Computed values

DFT (r2SCAN) run on orthorhombic silicon monotelluride in Cmc2_1, No. 36 finished: electron-phonon coupling λ with 0.05 electrons per atom in r2SCAN = 2.06, logarithmic mean energy of the phonons that couple with 0.05 electrons per atom in r2SCAN = 4.2 meV, superconducting temperature by anisotropic theory with 0.05 electrons per atom in r2SCAN = 8.6 K, superconducting temperature with 0.05 electrons per atom in r2SCAN = 8.4 K
r²SCAN+U run on BaCu3O4 in Cmmm finished: density = 5.44 g/cm³, energy above competing phases = 9 meV/atom